First-principles data

Hf3ZrS4Se4 in Pm by PBE+D3(BJ) → calculated Eg (direct) 0.626 eV
trigonal B1 In1 N1 Sb1(11-20) surface in No. 156, 3.6 Å thick film by PBEsol → ⟨dNN⟩ 1.776 angstrom, height difference between the highest and lowest nuclei in the film 2.767 angstrom, shortest nearest-neighbor distance 1.374 angstrom
As1 In1, (110) slab, thickness: approx. 9 Å by r²SCAN+rVV10 → valence band maximum below the vacuum level 5.2 eV
Zr2Pt2Si3Ge in Pm by PBE → average volume per atom 17 Å^3/atom
tetragonal Al2 Cu1 Ir1(110) surface in No. 123, 8.4 Å thick film by PBEsol → ⟨dNN⟩ 2.528 angstrom, height difference between the highest and lowest nuclei in the film 6.594 angstrom, shortest nearest-neighbor distance 2.485 angstrom
beta-GaAlO3(100) surface in No. 12, 5.9 Å thick film by PBEsol → conduction band minimum below the vacuum level 4.1 eV
orthorhombic ordered K0.5Na0.25Li0.25TaO3 in No. 38 by PW91 (remark: doubtful: it includes the strain energy of another functional's geometry) → ΔEf -2.7 eV per atom
TaMoN2, (10-10) film, about 7 Å thick, with As for the outermost N by PW91 → density of states N(E) averaged over approximately EF ± 0.2 eV 0.579 states/eV per atom